* Na6PBi [P-6m2], +2.25% biaxial strain in the (0001) plane, other dimensions held: PBEsol mean nearest-neighbour (NN) spacing 2.973 Å, shortest Bi nearest-neighbour distance 3.059 Å, maximum first-shell Bi–neighbour separation r_max 3.497 Å
* Zr3Al3C5 [P63/mmc], -1.5% uniaxial strain along [1-100], other dimensions held: PBE mean nearest-neighbour (NN) spacing 2.135 Å, shortest C nearest-neighbour distance 1.922 Å, maximum first-shell C–neighbour separation r_max 2.374 Å
* zinc blende AsB, +2.25% shear strain between [110] and [001]: PBEsol mean nearest-neighbour (NN) spacing 2.055 Å, shortest B nearest-neighbour distance 2.055 Å, maximum first-shell B–neighbour separation r_max 2.083 Å
* Zr2Nb3CN4 [Immm], -3% biaxial strain in the (001) plane, other dimensions held: PBE mean nearest-neighbour (NN) spacing 2.172 Å, shortest Zr nearest-neighbour distance 2.173 Å, maximum first-shell Zr–neighbour separation r_max 2.233 Å
* orthorhombic Fe3NiPdPt [Amm2, no. 38], +1.6% uniaxial strain along [100], other dimensions held: PBE mean nearest-neighbour (NN) spacing 2.586 Å, shortest Fe nearest-neighbour distance 2.539 Å, maximum first-shell Fe–neighbour separation r_max 2.829 Å
* tetragonal HfNb2O9Pb3 [P4/mmm, no. 123], on the lattice of Pb3HfTi2O9: PBE mean nearest-neighbour (NN) spacing 2.174 Å, mean bond length between the Nb site and its 6 nearest neighbours 2.012 Å
* Hf3Zr2C5 [R-3m], +2% uniaxial strain along [0001], other dimensions held: PBEsol mean nearest-neighbour (NN) spacing 2.328 Å, shortest Zr nearest-neighbour distance 2.342 Å, maximum first-shell Zr–neighbour separation r_max 2.346 Å
* orthorhombic Cu3GaNi3Ta [Pmmm, no. 47], -2.4% uniaxial strain along [100], other dimensions held: PBEsol mean nearest-neighbour (NN) spacing 2.454 Å, shortest Ga nearest-neighbour distance 2.442 Å, maximum first-shell Ga–neighbour separation r_max 2.632 Å
* orthorhombic GeSe, +2% biaxial strain in the (100) plane, other dimensions held: rVV10 mean nearest-neighbour (NN) spacing 2.613 Å, shortest Ge nearest-neighbour distance 2.613 Å, maximum first-shell Ge–neighbour separation r_max 2.661 Å
* cubic Pb2S6SbSc [Fm-3m, no. 225], on the lattice of ScPb2AsS6: PBEsol mean nearest-neighbour (NN) spacing 2.589 Å, mean bond length between the Sb site and its 6 nearest neighbours 2.388 Å
* orthorhombic FeNiPdPt [Pmmm, no. 47], +1.5% biaxial strain in the (010) plane, other dimensions held: PBEsol mean nearest-neighbour (NN) spacing 2.638 Å, shortest Fe nearest-neighbour distance 2.638 Å, maximum first-shell Fe–neighbour separation r_max 2.705 Å
* TaSi2C3 [Imm2], +3% biaxial strain in the (001) plane, other dimensions held: rev-vdW-DF2 mean nearest-neighbour (NN) spacing 1.856 Å, shortest C nearest-neighbour distance 1.682 Å, maximum first-shell C–neighbour separation r_max 1.844 Å
* D023 HfAl3 [I4/mmm], +2.25% biaxial strain in the (100) plane, other dimensions held: r2SCAN mean nearest-neighbour (NN) spacing 2.842 Å, shortest Al nearest-neighbour distance 2.841 Å, maximum first-shell Al–neighbour separation r_max 3.049 Å
* tetragonal O2Ti [P4_2/mnm, no. 136], on the lattice of GeO2: PBEsol mean nearest-neighbour (NN) spacing 1.891 Å, mean bond length between the Ti site and its 6 nearest neighbours 1.898 Å
* monoclinic Ge3N8Si3 [Pm, no. 6], +2% uniaxial strain along [001], other dimensions held: PBE mean nearest-neighbour (NN) spacing 1.791 Å, shortest N nearest-neighbour distance 1.758 Å, maximum first-shell N–neighbour separation r_max 1.887 Å
* hexagonal Co5CuRu [P-6m2, no. 187], +2.4% shear strain between [0001] and [1-100]: PBE mean nearest-neighbour (NN) spacing 2.469 Å, shortest Co nearest-neighbour distance 2.414 Å, maximum first-shell Co–neighbour separation r_max 2.626 Å